First-principles data

Task: estimate the r²SCAN+D3(BJ) result for Hf2Sn3Te10 (C2/m).
Answer: mean bond length between the Te site and its 3 nearest neighbours 2.931 Å

Q: What does r²SCAN+rVV10 give for monoclinic ZrTaSnTe6 (Cm, #8)?
A: The mean bond length between the Te site and its 3 nearest neighbours is 2.895 Å.

Q: What does r²SCAN+D3(BJ) give for ZrTi2SnTe8 (P2)?
A: The mean bond length between the Te site and its 3 nearest neighbours is 2.857 Å.

Q: What does r²SCAN+rVV10 give for SnReTe4 (C2/m)?
A: The mean bond length between the Te site and its 3 nearest neighbours is 2.846 Å.

Q: What does r²SCAN+D3(BJ) give for monoclinic TaNb5C3Te6 (Cm, #8)?
A: The mean bond length between the Te site and its 3 nearest neighbours is 2.821 Å.

Task: estimate the r²SCAN+D3(BJ) result for Zr4SnTe10 (C2/m).
Answer: mean bond length between the Te site and its 3 nearest neighbours 2.918 Å